Computed values

Q: What does DFT-r2SCAN give for Br1 I1 K2 [P4/mmm, tetragonal]?
A: The Debye temperature from elastic constants is 155.4 K.

Task: estimate the DFT-PBEsol result for L10 TiGa [P4/mmm, tetragonal].
Answer: Debye temperature from elastic constants 460.0 K